DFT results

GFN1-xTB (tight binding) predicts that NiRu<sub>7</sub> (P-6m2, No. 187) (-1.5% biaxial strain in the (10-10) plane, other dimensions held) has an energy relative to the unstrained cell of 8.353 meV/atom and a mean in-plane stress, positive in tension of -7.634 GPa.
LDA gives Ga2AlAs3 (I-4m2) (+2.4% biaxial strain in the (001) plane) an energy relative to the unstrained cell of 8.392 meV/atom and a mean in-plane stress, positive in tension of 2.607 GPa.